Computed values

Zn$_{2}$Sr [P6$_{3}$/mmc]
functional: r2SCAN meta-GGA
avg. Bader vol. (Sr): 20.2 Å3
avg. Bader vol. (Zn): 23.3 Å3

MoAc$_{2}$LiO$_{6}$ [P2$_{1}$/c]
functional: r2SCAN+U
avg. Bader vol. (Li): 3.0 Å3
avg. Bader vol. (Ac): 20.3 Å3
avg. Bader vol. (Mo): 8.9 Å3
avg. Bader vol. (O): 13.1 Å3

Bi$_{2}$Pd$_{9}$Cr [P4/mmm]
functional: r2SCAN meta-GGA
avg. Bader vol. (Cr): 11.2 Å3
avg. Bader vol. (Pd): 16.5 Å3
avg. Bader vol. (Bi): 18.5 Å3

CoInTiS3 [P21/m]
functional: r2SCAN meta-GGA
avg. Bader vol. (Co): 11.9 Å3
avg. Bader vol. (In): 28.3 Å3
avg. Bader vol. (Ti): 9.1 Å3
avg. Bader vol. (S): 24.6 Å3

Zn$_{2}$O$_{2}$F$_{4}$ [C2/m]
functional: r2SCAN+rVV10
avg. Bader vol. (Zn): 9.0 Å3
avg. Bader vol. (O): 14.9 Å3
avg. Bader vol. (F): 13.5 Å3

UTl$_{2}$LiCl$_{6}$ [P2$_{1}$/c]
functional: r2SCAN+U
avg. Bader vol. (Li): 3.9 Å3
avg. Bader vol. (Tl): 32.1 Å3
avg. Bader vol. (U): 21.3 Å3
avg. Bader vol. (Cl): 32.4 Å3

La3RhAg [Cmcm]
functional: r2SCAN meta-GGA
avg. Bader vol. (La): 27.2 Å3
avg. Bader vol. (Rh): 30.6 Å3
avg. Bader vol. (Ag): 34.1 Å3

WMo3Te2Se6 [P-6m2]
functional: r2SCAN+rVV10
avg. Bader vol. (W): 15.9 Å3
avg. Bader vol. (Mo): 14.1 Å3
avg. Bader vol. (Te): 27.7 Å3
avg. Bader vol. (Se): 24.7 Å3

CdSbO$_{2}$I [P2$_{1}$/m]
functional: r2SCAN meta-GGA
avg. Bader vol. (Cd): 16.6 Å3
avg. Bader vol. (Sb): 19.9 Å3
avg. Bader vol. (O): 14.0 Å3
avg. Bader vol. (I): 40.9 Å3

Al$_{4}$PdLa [Pmma]
functional: r2SCAN meta-GGA
avg. Bader vol. (La): 23.4 Å3
avg. Bader vol. (Pd): 32.4 Å3
avg. Bader vol. (Al): 15.2 Å3

NiAg$_{3}$F$_{6}$ [P2$_{1}$/c]
functional: r2SCAN+U
avg. Bader vol. (Ag): 17.3 Å3
avg. Bader vol. (Ni): 8.4 Å3
avg. Bader vol. (F): 12.3 Å3

IrFe$_{3}$La$_{2}$Ge$_{4}$ [P$\bar{4}$m2]
functional: r2SCAN meta-GGA
avg. Bader vol. (La): 21.3 Å3
avg. Bader vol. (Fe): 13.8 Å3
avg. Bader vol. (Ir): 22.4 Å3
avg. Bader vol. (Ge): 19.6 Å3

FeHf$_{2}$Ge [P2$_{1}$/m]
functional: r2SCAN meta-GGA
avg. Bader vol. (Hf): 15.1 Å3
avg. Bader vol. (Fe): 17.9 Å3
avg. Bader vol. (Ge): 21.9 Å3

C$_{16}$H$_{16}$N$_{2}$O$_{3}$S [P$\bar{1}$]
functional: r2SCAN+rVV10
avg. Bader vol. (C): 9.5 Å3
avg. Bader vol. (H): 6.0 Å3
avg. Bader vol. (O): 15.1 Å3
avg. Bader vol. (N): 12.9 Å3
avg. Bader vol. (S): 31.9 Å3

Au$_{2}$Cs$_{3}$I$_{7}$ [I4/mmm]
functional: r2SCAN+rVV10
avg. Bader vol. (Cs): 39.6 Å3
avg. Bader vol. (Au): 21.7 Å3
avg. Bader vol. (I): 45.6 Å3

BaAg2SiSe2S2 [Fmm2]
functional: r2SCAN+rVV10
avg. Bader vol. (Ag): 22.2 Å3
avg. Bader vol. (Ba): 26.4 Å3
avg. Bader vol. (Si): 6.7 Å3
avg. Bader vol. (Se): 30.1 Å3
avg. Bader vol. (S): 27.7 Å3

Al$_{3}$CoMg$_{3}$Ge$_{2}$ [P$\bar{6}$2m]
functional: r2SCAN meta-GGA
avg. Bader vol. (Mg): 6.0 Å3
avg. Bader vol. (Co): 31.2 Å3
avg. Bader vol. (Al): 10.9 Å3
avg. Bader vol. (Ge): 34.0 Å3

Tl4MgNi4O12 [P1]
functional: r2SCAN+U
avg. Bader vol. (Tl): 15.7 Å3
avg. Bader vol. (Mg): 4.7 Å3
avg. Bader vol. (Ni): 9.0 Å3
avg. Bader vol. (O): 11.9 Å3

Sn$_{2}$InBiTe$_{4}$ [I$\bar{4}$m2]
functional: r2SCAN+rVV10
avg. Bader vol. (Bi): 28.8 Å3
avg. Bader vol. (In): 24.7 Å3
avg. Bader vol. (Sn): 26.0 Å3
avg. Bader vol. (Te): 37.2 Å3

ZnIr$_{4}$Y$_{5}$ [P4/mmm]
functional: r2SCAN meta-GGA
avg. Bader vol. (Y): 14.3 Å3
avg. Bader vol. (Ir): 27.0 Å3
avg. Bader vol. (Zn): 24.8 Å3

Cd$_{2}$Ba$_{2}$O$_{2}$TeS [P3m1]
functional: r2SCAN+rVV10
avg. Bader vol. (Ba): 27.0 Å3
avg. Bader vol. (Cd): 21.1 Å3
avg. Bader vol. (O): 18.4 Å3
avg. Bader vol. (Te): 41.0 Å3
avg. Bader vol. (S): 30.5 Å3

RhLaBa$_{2}$O$_{6}$ [Fm$\bar{3}$m]
functional: r2SCAN meta-GGA
avg. Bader vol. (Ba): 23.9 Å3
avg. Bader vol. (La): 17.0 Å3
avg. Bader vol. (Rh): 9.9 Å3
avg. Bader vol. (O): 13.7 Å3

YMgPdCu [F-43m]
functional: r2SCAN meta-GGA
avg. Bader vol. (Y): 15.0 Å3
avg. Bader vol. (Mg): 6.6 Å3
avg. Bader vol. (Pd): 29.5 Å3
avg. Bader vol. (Cu): 23.4 Å3

SnAu$_{2}$Mg$_{4}$ [R$\bar{3}$m]
functional: r2SCAN meta-GGA
avg. Bader vol. (Mg): 7.0 Å3
avg. Bader vol. (Au): 42.0 Å3
avg. Bader vol. (Sn): 34.0 Å3

AgPd$_{2}$Ba$_{5}$ [I4/mcm]
functional: r2SCAN meta-GGA
avg. Bader vol. (Ba): 35.3 Å3
avg. Bader vol. (Pd): 36.1 Å3
avg. Bader vol. (Ag): 51.7 Å3

cobalt tetraphosphide [P2$_{1}$/c]
functional: r2SCAN meta-GGA
avg. Bader vol. (Co): 10.7 Å3
avg. Bader vol. (P): 15.4 Å3

CaCN2 [P21/c]
functional: r2SCAN meta-GGA
avg. Bader vol. (Ca): 12.9 Å3
avg. Bader vol. (C): 6.6 Å3
avg. Bader vol. (N): 18.4 Å3

Pd5Zn2In [I4/mmm]
functional: r2SCAN meta-GGA
avg. Bader vol. (Pd): 16.5 Å3
avg. Bader vol. (Zn): 10.9 Å3
avg. Bader vol. (In): 15.1 Å3

Ir$_{2}$Rh$_{4}$Zr$_{2}$B [I4/mmm]
functional: r2SCAN meta-GGA
avg. Bader vol. (Zr): 11.9 Å3
avg. Bader vol. (Rh): 15.9 Å3
avg. Bader vol. (Ir): 18.4 Å3
avg. Bader vol. (B): 5.5 Å3

Fr2NaAlAs2 [Ibam]
functional: r2SCAN+rVV10
avg. Bader vol. (Fr): 42.8 Å3
avg. Bader vol. (Na): 9.8 Å3
avg. Bader vol. (Al): 8.3 Å3
avg. Bader vol. (As): 43.1 Å3

Zn$_{3}$AgZr$_{4}$ [P4/mmm]
functional: r2SCAN meta-GGA
avg. Bader vol. (Zr): 16.9 Å3
avg. Bader vol. (Ag): 22.9 Å3
avg. Bader vol. (Zn): 20.1 Å3

TaNb2Ir3 [P4/mmm]
functional: r2SCAN meta-GGA
avg. Bader vol. (Ta): 12.6 Å3
avg. Bader vol. (Nb): 12.8 Å3
avg. Bader vol. (Ir): 19.0 Å3